- Ho3S4 (Cmmm): DFT-r2SCAN (remark: 4f moments left out) total magnetic moment per atom 0.00 Bohr magnetons per atom
- Ho₂Hf₂O₇ (holmium hafnium oxide) (Fd3̄m, cubic): DFT-r2SCAN (remark: 4f moments left out) total magnetic moment per atom 0.00 Bohr magnetons per atom
- Zr4RhGa (P4/mcc): DFT-r2SCAN total magnetic moment per atom 0.00 Bohr magnetons per atom
- intermetallic Li₃YIn₄ (Im3̄m, cubic): r²SCAN+rVV10 total magnetic moment per atom 0.00 Bohr magnetons per atom